crystal	symmetry	functional	result
TiSnO3	P-31c	r2SCAN, without spin-orbit coupling, at 300 K	density-of-states mass of the electrons 7.09 mₑ; density-of-states mass of the holes 0.49 mₑ
ZrSnSi₂Se₆	P3̄1c, No. 163	r2SCAN+rVV10, without spin-orbit coupling, at 300 K	density-of-states mass of the electrons 6.47 mₑ; density-of-states mass of the holes 4.12 mₑ
BiAsO3	P21/m	a calculation of effective masses (r2SCAN on HSE06's structure, without spin-orbit coupling)	density-of-states mass of the electrons 0.69 mₑ; density-of-states mass of the holes 2.35 mₑ; mean hole mass 1.16 mₑ; electrons' least distance to the next band, among the states near their edge 0.94 eV; electron mass in the lightest direction 0.39 mₑ; electron mass in the heaviest direction 1.45 mₑ
double perovskite Tl₂NiMnO₆	-	r2SCAN+U	density-of-states mass of the electrons 0.20 mₑ; density-of-states mass of the holes 1.33 mₑ; electrons' least distance to the next band, among the states near their edge 0.85 eV; electron mass in the lightest direction 0.30 mₑ; electron mass in the heaviest direction 0.31 mₑ; distance from the electrons' edge to the other spin's 0.05 eV
HgCdAsBr	Pmma, No. 51	r2SCAN+rVV10	density-of-states mass of the electrons 0.19 mₑ; density-of-states mass of the holes 2.30 mₑ; electrons' least distance to the next band, among the states near their edge 0.83 eV; electron mass in the lightest direction 0.13 mₑ; electron mass in the heaviest direction 0.29 mₑ; distance from the electrons' edge to the other spin's 0.00 eV
BiTa₃O₁₀	Pmm2, No. 25	r2SCAN, without spin-orbit coupling, at 300 K	density-of-states mass of the electrons 1.24 mₑ; density-of-states mass of the holes 3.95 mₑ
Cd₂AsBr	I4̄2d, No. 122	r2SCAN+rVV10	density-of-states mass of the electrons 0.11 mₑ; density-of-states mass of the holes 3.25 mₑ; electrons' least distance to the next band, among the states near their edge 2.07 eV; electron mass in the lightest direction 0.12 mₑ; electron mass in the heaviest direction 0.12 mₑ; distance from the electrons' edge to the other spin's 0.00 eV
O1-NiO₂	-	r2SCAN+U+rVV10, without spin-orbit coupling, at 300 K	density-of-states mass of the electrons 2.95 mₑ; density-of-states mass of the holes 11.66 mₑ
Ti₃GeO₈	P4̄m2, No. 115	a calculation of effective masses (r2SCAN on HSE06's structure, without spin-orbit coupling)	density-of-states mass of the electrons 1.71 mₑ; density-of-states mass of the holes 2.28 mₑ; mean hole mass 2.19 mₑ; electrons' least distance to the next band, among the states near their edge 0.20 eV; electron mass in the lightest direction 0.53 mₑ; distance from the electrons' edge to the other spin's 0.00 eV
Ca₂GeS₄	Pnma, No. 62	r2SCAN+rVV10	density-of-states mass of the electrons 2.21 mₑ; density-of-states mass of the holes 4.74 mₑ; electrons' least distance to the next band, among the states near their edge 0.00 eV; electron mass in the lightest direction 0.69 mₑ; electron mass in the heaviest direction 5.42 mₑ; distance from the electrons' edge to the other spin's 0.00 eV
PtZr₂Se₆	P3̄1m, No. 162	r2SCAN+rVV10, without spin-orbit coupling, at 300 K	density-of-states mass of the electrons 6.52 mₑ; density-of-states mass of the holes 1.55 mₑ
SnICl	Pnma, No. 62	r2SCAN, without spin-orbit coupling, at 300 K	density-of-states mass of the electrons 1.78 mₑ; density-of-states mass of the holes 5.47 mₑ
Zn₂AlPN₄	Pmn2₁, No. 31	a calculation of effective masses (r2SCAN on HSE06's structure, without spin-orbit coupling)	density-of-states mass of the electrons 0.34 mₑ; density-of-states mass of the holes 2.10 mₑ; mean hole mass 1.31 mₑ; electrons' least distance to the next band, among the states near their edge 1.83 eV; electron mass in the lightest direction 0.35 mₑ; electron mass in the heaviest direction 0.35 mₑ
BaAg₂GeS₄	I4̄2m, No. 121	r2SCAN	density-of-states mass of the electrons 0.24 mₑ; density-of-states mass of the holes 0.59 mₑ; electrons' least distance to the next band, among the states near their edge 1.94 eV; electron mass in the lightest direction 0.21 mₑ; electron mass in the heaviest direction 0.34 mₑ; distance from the electrons' edge to the other spin's 0.00 eV
GeSiBr	P-3m1	r2SCAN	density-of-states mass of the electrons 0.57 mₑ; density-of-states mass of the holes 1.24 mₑ; electrons' least distance to the next band, among the states near their edge 0.48 eV; electron mass in the lightest direction 0.11 mₑ; electron mass in the heaviest direction 46.58 mₑ; distance from the electrons' edge to the other spin's 0.00 eV
Ag₂ZnSiO₄	P2₁/c, No. 14	r2SCAN	density-of-states mass of the electrons 0.44 mₑ; density-of-states mass of the holes 5.25 mₑ; electrons' least distance to the next band, among the states near their edge 1.15 eV; electron mass in the lightest direction 0.32 mₑ; electron mass in the heaviest direction 0.58 mₑ; distance from the electrons' edge to the other spin's 0.00 eV